Computed values

In5PAs3Sb (space group R3m) was studied in LAK (remark: doubtful: it includes the strain energy of another functional's geometry), where its formation energy from the elements equals -0.39 eV/atom. Within PBEsol, Hg₂MnZnS₂Se₂ (space group Cm) (remark: not the ground state) is found to have a formation energy from the elements of -0.36 eV/atom. SrPtCuZn (space group R3m) was studied in BEEF-vdW, where its formation energy from the elements equals -0.51 eV/atom. Within mBEEF, Na2In3Cl5 (space group C2/m) (remark: doubtful: it includes the strain energy of another functional's geometry) is found to have a formation energy from the elements of -1.34 eV/atom. Within r²SCAN, HgZn5S5Se (space group P3m1) is found to have a formation energy from the elements of -0.82 eV/atom. Within r²SCAN, TaTi₂Ni₆Al₃ (space group Immm) is found to have a formation energy from the elements of -0.58 eV/atom. Within PBEsol, CGe₂Si₅ (space group Pmm2) is found to have a formation energy from the elements of 0.22 eV/atom. Sc3PtGa5 (space group P-62m) was studied in PBEsol, where its formation energy from the elements equals -0.84 eV/atom. MoVN2 (space group P-6) was studied in HSE06 (remark: doubtful: it includes the strain energy of another functional's geometry), where its formation energy from the elements equals -0.81 eV/atom. Within AM05, Mg2CdZnS4 (space group Amm2) is found to have a formation energy from the elements of -0.98 eV/atom. Within r²SCAN, Ba₂LuPdO₆ (space group Fm3̄m) is found to have a formation energy from the elements of -2.39 eV/atom. LiIr (space group P6̄m2) was studied in PBEsol, where its formation energy from the elements equals -0.18 eV/atom. Within SevenNet-0 (machine-learned potential), SiGe₅ (space group Imm2) is found to have a formation energy from the elements of -0.01 eV/atom. Ti₂WCu (space group Fm3̄m) was studied in r²SCAN, where its formation energy from the elements equals -0.02 eV/atom. Within HSE06, W6MoRh (space group Cmmm) is found to have a formation energy from the elements of 0.11 eV/atom. Within PBEsol, Zr₄SnC₂Sb (space group P6̄m2) is found to have a formation energy from the elements of -0.89 eV/atom.